formula  method  unit-cell parameter a [Å]  cell parameter along the c axis [Å]  observed
CdI2-type NiTe2  AM05  3.831  5.148  a = 3.843, c = 5.265 Å (melonite)